Computed values

With MACE-MPA-0+D3(BJ) (machine-learned potential), we obtain for Al$_2$Ga$_5$InN$_8$ (space group I$\bar{4}$m2, tetragonal) (+1% biaxial strain in the (001) plane) an E(ε) − E(0) of 1.437 meV/atom and a direction-averaged in-plane stress σ$_{ip}$ (positive for tension) of 2.025 GPa.

With WC, we obtain for Ga$_3$PSb$_2$ (space group P3m1, trigonal) a mean density of states in a window of roughly ±0.2 eV centred on E$_F$ of 0.050 states/eV per atom.